* TbAuZnAs2 [P3m1]: r²SCAN (remark: 4f moments left out) net magnetization 0.00 μB/atom
* Ni2SiO4 [Pnma]: r2SCAN+U+rVV10 net magnetization 0.00 μB/atom
* Ga7 In1 O12 [No. 2]: r2SCANh net magnetization 0.00 μB/atom
* B2 Ba1 O6 Si1 [No. 167]: r²SCAN net magnetization 0.00 μB/atom
* Ti4GaGe3Sb3Te [Pm]: r²SCAN net magnetization 0.00 μB/atom
* La2InGe2 [P4/mbm]: r2SCAN+rVV10 net magnetization 0.00 μB/atom
* Zr3Pd2InN [Fd-3m]: GGA-PBEsol net magnetization 0.00 μB/atom
* Ag1 F16 In2 Rb1 Zr2 [No. 2]: HSE net magnetization 0.00 μB/atom
* Ca8As2S5 [I4/mmm]: r²SCAN net magnetization 0.00 μB/atom
* B25 C6 N25 [No. 187]: HSE net magnetization 0.00 μB/atom
* C6 Sn4 Ta4 Ti5 [No. 156]: GGA-PBEsol net magnetization 0.00 μB/atom
* NiPb [P4/nmm]: r²SCAN (remark: the magnetic order is undecided) net magnetization 0.32 μB/atom
* Cu1 Na1 P1 Rb1 [No. 59]: r²SCAN net magnetization 0.00 μB/atom
* O12 Ru4 Sr3 [No. 139]: r²SCAN net magnetization 0.53 μB/atom
* Ti2TaMnCo4 [P4/mmm]: r²SCAN net magnetization 0.96 μB/atom
* Li2PbO2 [P-1]: HSEsol net magnetization 0.00 μB/atom
* As1 Bi1 Cu2 S4 [No. 31]: r2SCAN+D4 net magnetization 0.00 μB/atom
* Ba8 Bi8 Cl39 H1 [No. 3]: HSEsol net magnetization 0.00 μB/atom
* Fr1 P2 Ru2 [No. 129]: r²SCAN net magnetization 0.00 μB/atom
* Co2 O35 Sc2 Sr15 Ti6 [No. 2]: r²SCAN net magnetization 0.00 μB/atom
* In10 Pb5 Sc2 Zr3 [No. 22]: r²SCAN net magnetization 0.00 μB/atom
* Li2Sr3Mg2Al2N6 [Cm]: r²SCAN net magnetization 0.00 μB/atom
* LiB26N26 [R-3]: r2SCAN+D4 (remark: the magnetic order is undecided) net magnetization 0.02 μB/atom
* LaNb7O19 [P321]: r²SCAN net magnetization 0.00 μB/atom